Calculated properties

crystal & symmetry & system & functional & remark & result \\
\hline
SiC & P63mc, No. 186 & Na_i at the 90° Si-core Shockley partial in the basal plane, 4H polytype, Burgers vector 1/3⟨1-100⟩, line along ⟨11-20⟩, glide plane (0001), core structure: glide set, with the single-period reconstruction, one defect per 12.3 Å of line & HSE06 on r²SCAN geometries & the same calculation in r2SCAN missed its lab check in Si; the clean core has a lower form, which was corrected for & E_b to the dislocation (q = +1, E_b > 0 attractive) 1.89 eV \\
wet-etch step in which aqueous HF2⁻ breaks the Hf-O bond of the HfO2 cluster model HfF3-OHf(OH)3 & - & 3 additional explicit water molecules, 1 M etchant, pathway in which the metal first binds the incoming group & PBE0-D3(BJ)/SMD//B3LYP-D4 & this method missed its lab check; includes the metal's uptake of water; the metal may hold too few waters; forms with a further bridge, which can be much lower, were left out & Gibbs energy ΔG of the post-reactive complex relative to the reactants at infinite separation (25 °C) -158.1 kJ mol⁻¹ \\
H_i close to the Ge(110)–GeO2 boundary & - & 2.4 Å into Ge, measured from interface 2, 2 Ge bonds (q = +1), 1 Ge bonds (q = -1) & TASK & one site in one model; the same calculation in HSE06 missed its lab check & trap energy E_T − E_V for the +1/-1 transition, referenced to the Ge valence band 0.33 eV \\
amorphous ternary oxide containing indium and zinc in a mole ratio of 1 to 2 & - & O atom (bonded to 2 In and 2 Zn; 2.46 Å from the defect) at an O vacancy (charge +2; the missing O was bonded to 2 In and 2 Zn; nearest metals Zn at 1.7 Å, In at 2.2 Å, In at 2.3 Å, Zn at 2.9 Å and Zn at 3.2 Å) & LAK on r²SCAN geometries & such values missed their lab check; a learned potential made the glass & C_Q(¹⁷O) 2.68 MHz \\
amorphous ternary oxide containing indium and zinc in a mole ratio of 2 to 1 & - & O atom (bonded to 3 In and 2 Zn; 3.61 Å from the defect) at interstitial H (charge -1; as H on metal; nearest metals In at 1.8 Å, Zn at 2.2 Å, Zn at 2.5 Å, In at 2.7 Å and In at 3.0 Å) & DFT-r2SCAN & not checked against measurements; a learned potential made the glass; usually not the lowest form at this charge; includes a lasting rearrangement of the glass; without the cell's charged background, about 0.2 eV higher per unit of positive charge; with the core hole its sign may differ & initial-state O 1s binding energy relative to the average for oxygen in the defect-free film -0.03 eV; ΔE_B(O 1s, initial state) with respect to the same site in the defect-free cell 0.25 eV \\
pristine Mo(110) slab & - & band of the umbrella of CH3 bonded to Si (one mode per cell) at the reacting site after the step SiMe3(NMe2) → SiMe3* + NMe2*, slab model with a cell area of 1.1 nm² & rev-vdW-DF2 & not checked against measurements; the product may have lower forms & IR intensity per cell with the field normal to the surface 0.9 km/mol \\
reaction Co(acac)3(g) + 3/2 Al(CH3)2Cl(g) → CoAl(s) + 1/2 AlCl3(g) + 9/2 C2H4(g) + 6 CO(g) + 3 CH4(g) & - & acac: acetylacetonate & ωB97M(2) with measured sublimation enthalpies and rev-vdW-DF2's formation energy of the solid & the same calculation in ωB97M-V missed its lab check & ΔH_r at 298 K 5.77 eV \\
monoclinic ZrO2 & P21/c, No. 14 & iridium incorporated on the zirconium sublattice, q = +3, S = 2, approximate C1 symmetry & PBEsol on HSE06 geometries & not a gapped ground state in this method & sum of Ir atomic spin populations 1.43 electrons; sum of O atomic spin populations 2.54 electrons; sum of Zr atomic spin populations 0.03 electrons \\
θ-Al2O3 & C2/m, No. 12 & hafnium incorporated on the aluminum sublattice neighboring magnesium incorporated on the aluminum sublattice, charge -1, spin 1/2, on the Al site with 6 O at a mean 1.93 Å and the Al site with 6 O at a mean 1.93 Å, about C1 symmetry, nucleus: O with 2 Al at 1.75 to 1.82 Å and 1 Hf at 2.05 Å, 2.05 Å from the atom with the most spin & PBEsol on HSE06 geometries & - & Fermi contact hyperfine coupling a_iso of ¹⁷O -34.1 MHz; ¹⁷O dipolar hyperfine coupling T (A∥ = a_iso + 2T) -7.59 MHz; ¹⁷O quadrupole coupling constant -1.20 MHz; N↑ − N↓ in the atom's Voronoi cell 0.074 electrons \\
Mo(cyclo[CCHCHCHCH]) adsorbed on Si-terminated Mo5Si3(110) & - & - & rev-vdW-DF2 & - & sum of net atomic Bader charges over the adsorbate -0.28 e; Δφ on adsorption at 1.01 nm² per adsorbate -0.62 eV; wavenumber of the stiffest harmonic adsorbate mode 3150 cm⁻¹ \\
ZrN & Fm-3m & interstitial Rh & PBEsol on r²SCAN geometries & not checked against measurements; it pushes an atom of N off its site & solution energy of Rh relative to bulk Rh 8.11 eV \\
InGaZnO4 & P2/m & Al on Ga's site next to Li on Zn's site, with its cations ordered, net spin 2 μB at charge +1 and 1 μB at charge 0 & HISS & the pair isn't bound at some charges; the carrier changes its orbital on the way; from an extrapolated curve; such barriers missed their lab check, and real ones can be far lower & classical barrier to electron trapping by the defect in charge state +1, from configuration-coordinate curves 0.58 eV; hole capture barrier E_b (classical, CCD, initial charge state q = 0) 0.05 eV \\
ZB GaAs & - & hafnium incorporated on the gallium sublattice, lowest-energy configuration for each charge state & DFT-r2SCAN & one charge would lose its carrier to a band & transition level ε(+1/0) measured from the VBM 1.08 eV; d(E_T − E_V)/dp, +1/0 level -7 meV/GPa; pressure coefficient of the depth of the (+1/0) charge transition level below the conduction band edge 118 meV/GPa \\
hydroxylated hexagonal La2O3(0001) surface with 10.0 OH/nm² & - & band of the bend of OH bonded to Hf and two La (the 3rd highest in wavenumber of 4 such; one mode per cell) at the reacting site before the step O-HfCl3* + H2O → O-HfCl2(OH)* + HCl (earlier: HfCl4 binds at O-H and loses Cl as HCl), slab model with a cell area of 1.2 nm² & r²SCAN+rVV10 & such values missed their lab check in r2SCAN+rVV10; one of several forms of this termination; less sure, as it couples to atoms that were held & vibrational frequency in the harmonic approximation 724 cm⁻¹; ν̃_harm with H replaced by ²H 531 cm⁻¹ \\
dissociation of adsorbed H2 into 2 adsorbed H on Al-terminated Al3Ta(110) precovered with Al at 17.2 atoms/nm² & - & periodic surface cell of 1.4 square nanometres & harmonic transition-state theory on rev-vdW-DF2 & this method missed its lab check on clean surfaces' barriers & log10 of the reverse rate coefficient in s⁻¹ per surface site at 300 °C, for unit coverages of the reacting species 4.8; log10 of the probability of reaction per surface impingement from the gas at 300 °C -10.3 \\
gaseous CuH(acac) & - & name: (acetylacetonato)hydridocopper & G0W0@ωB97X-D3(BJ)//ωB97X-D3(BJ) & not checked against measurements & ionization energy of occupied level 13, counted from the highest, degenerate levels grouped 12.8 eV; ionization energy of occupied level 14, counted from the highest, degenerate levels grouped 13.0 eV; ionization energy of occupied level 15, counted from the highest, degenerate levels grouped 13.0 eV; ionization energy of occupied level 16, counted from the highest, degenerate levels grouped 13.2 eV; ionization energy of occupied level 17, counted from the highest, degenerate levels grouped 13.5 eV; ionization energy of occupied level 18, counted from the highest, degenerate levels grouped 13.6 eV \\
w-AlN & - & nickel incorporated on the aluminum sublattice, q = -1, S = 2/2, without phonon–carrier scattering, n_def = 1×10²⁰ cm⁻³ & PBEsol (partly with r²SCAN force constants) + T-matrix and Boltzmann transport & the same calculation in r2SCAN missed its lab check on dopants that give free carriers; the defect's scattering is probably a little low; leaves out scattering by the defect's spin or reorientation; from a small supercell, whose images affect the defect strongly; sensitive to a small gap between the defect's levels & average rate of phonon scattering by defects at 2 THz 2.4 ns⁻¹; average rate of phonon scattering by defects at 3 THz 42 ns⁻¹; average rate of phonon scattering by defects at 4 THz 200 ns⁻¹; average rate of phonon scattering by defects at 6 THz 110 ns⁻¹; average rate of phonon scattering by defects at 8 THz 100 ns⁻¹; average rate of phonon scattering by defects at 12 THz 100 ns⁻¹ \\
LaCl3(10-10) facet & - & reaction La(OH)* + Cl* + H2O(g) → La(OH)2* + HCl(g) at a top La atom (originally bonded to 8 Cl), in-plane supercell area: 1.96 nm2 & HSE06-D3(BJ)//r²SCAN+rVV10 & not checked against measurements & ΔE_uptake of the ligand 0.43 eV \\
Pca2₁ HfO2 with Si on 3.12% and Sn on 3.12% of the cation sites & - & fully relaxed, one Hf30SiSnO64 SQS, uniform switching through the tetragonal P4_2/nmc structure & r²SCAN+rVV10 & not checked against measurements; the tetragonal structure is distorted & transition-state energy for polarization switching, relative to the initial polar state 46.5 meV per formula unit; end-point energy difference of the switching path (final minus initial) at fixed dopant arrangement 3.2 meV per formula unit; half the switched polarization along c 48.9 μC cm⁻² \\
amorphous HfO2 film on amorphous SiO2 & - & Hf atom (bonded to 8 O at 2.10 to 2.42 Å; 4.6 Å from the defect's centre; 2.0 Å into the amorphous HfO2 from the interface) at interstitial O (charge +2; 5.4 Å into the amorphous HfO2 from the interface) in a stack & HSE06 ΔSCF & atoms' shifts narrowly missed their lab check; one small model of the interface; includes a wider rearrangement of the stack; the frozen core made Hf's shifts 21% too large in test molecules & Hf 4f core-level shift relative to the same atom in the defect-free structure 0.13 eV \\
the aqueous cleavage of the Zn-Se bond of Zn(OH)(H2O)2-SeH (a cluster model of ZnSe) by HBr & - & 3 further explicit waters, etchant at 1 mol/L, its parts already together, a path on which the metal first binds the new group & r²SCAN-D4/SMD//B3LYP-D4 & this method missed its lab check; includes the metal's uptake of water; the metal may hold too few waters & reactant-complex free energy at 25 °C, referenced to the free reactants -56.0 kJ mol⁻¹; Gibbs energy of activation Δ‡G for TS1 measured from the isolated reactants (formation of the Zn-Br bond, 25 °C) -43.1 kJ mol⁻¹; Gibbs free energy of the intermediate (bond intact, new non-water ligand on the metal) relative to the separated reactants at 25 °C -74.3 kJ mol⁻¹; ΔG of TS2 vs. separated reactants (Zn–Se cleavage, 25 °C) -21.3 kJ mol⁻¹; Gibbs energy ΔG of the post-reactive complex relative to the reactants at infinite separation (25 °C) -31.8 kJ mol⁻¹ \\
excess W atom in non-crystalline HfO2 & - & q = +3, midgap Fermi level, mean over the most stable site in each supercell & r²SCAN+rVV10 on r²SCAN geometries & not checked against measurements; a learned potential made the glass & solution energy relative to bulk W 1.80 eV; solution energy relative to a free W atom -6.55 eV \\
4H polytype of SiC (P6₃mc) in which thallium occupies 1.56% of the carbon sites (7.6×10²⁰ dopants per cm³) & - & ordered array of neutral impurities on hexagonal (h) sites, 4 nearest-neighbor Si, pure host's r2SCAN lattice, local symmetry 3m, spin-orbit coupling neglected & HSE06 on r²SCAN geometries & not checked against measurements; another form is close in energy, and other methods may prefer it & computed energy gap change due to doping, between the band edges of host character 0.130 eV \\
amorphous In-Ga-Zn oxide (In:Ga:Zn = 1:3:2) & - & O atom (bonded to 1 Ga and 2 Zn at 1.83 to 1.92 Å), defect-free, quenched sample 6 & LAK on r²SCAN geometries & such values missed their lab check; a learned potential made the glass & C_Q(¹⁷O) 3.99 MHz \\